Calculated properties

Compound & Space group & Theory & Result & lab value \\
\hline
monoclinic Fe$_{2}$SiO$_{4}$ & P2$_{1}$/m, no. 11 & r2SCAN+U & ΔH$_{f}$ -2.13 eV per atom & Fe2SiO4 (fayalite, Pnma): formation enthalpy = -1479.9 kJ/mol (298 K) \\
tetragonal CuIrLaGe$_{2}$ & P4/nmm, no. 129 & GGA-PBE & ΔH$_{f}$ -0.66 eV per atom & - \\
Li2MnSiO4 & Pmn21 & r²SCAN & density 3.20 g cm⁻³; formation energy ΔE$_{cp}$ relative to the most competing phases -24 meV per atom; cohesive energy (E$_{coh}$) 5.35 eV per atom & - \\
rhombohedral AlIr$_{2}$Mn$_{2}$ & R$\bar{3}$m, no. 166 & r²SCAN & magnetization M 0.02 μB/atom & - \\
cubic Mg$_{4}$Sb$_{2}$Te & Fd$\bar{3}$m, no. 227 & GGA-PBE & atomic volume 31.6 Å3/atom & - \\
tetragonal NbBaLiSe$_{4}$ & I$\bar{4}$, no. 82 & GGA-PBE & magnetization M 0.00 μB/atom & - \\
tetragonal Mo$_{2}$La$_{2}$BaO$_{3}$N$_{4}$ & I4/mmm, no. 139 & r2SCAN+rVV10 & atomic volume 13.7 Å3/atom & - \\
orthorhombic Ta$_{2}$Cs$_{3}$Te$_{6}$ & C222, no. 21 & r²SCAN & calculated bandgap 0.00 eV & - \\